Calculated properties

KF2 (R-3m)
functional: MACE-MPA-0+D3(BJ) (machine-learned potential)
volume per atom: 22 Å³ per atom

SnSrSe2 (Cm)
functional: DFT-r2SCAN
volume per atom: 30 Å³ per atom

Mo5Cu (Cmmm)
functional: DFT-PBEsol
volume per atom: 15 Å³ per atom

ZnNi6W (P4/mmm)
functional: TM
remark: doubtful: the cell isn't fully relaxed
volume per atom: 11 Å³ per atom